Simulation summary

HgOs2O6 (Fd-3m) by DFT-r2SCAN => crystallographic density D_x 8.81 g/cc, energy above the convex hull of competing phases 93 meV/atom, cohesive energy (E_coh) 4.63 eV per atom, D(E_F) 0.49 per eV per atom
PtRhF₆ (P1̄) by DFT-r2SCAN => crystallographic density D_x 6.88 g/cc, energy above the convex hull of competing phases 36 meV/atom, cohesive energy (E_coh) 3.59 eV per atom
MgBe₂As₂ (P3̄m1) by DFT-r2SCAN => crystallographic density D_x 4.02 g/cc, energy above the convex hull of competing phases -64 meV/atom, cohesive energy (E_coh) 3.45 eV per atom
Ce₂Co₅B₂ (R3̄m) by DFT-PBE => crystallographic density D_x 8.89 g/cc, energy above the convex hull of competing phases -11 meV/atom, cohesive energy (E_coh) 5.59 eV per atom, D(E_F) 0.76 per eV per atom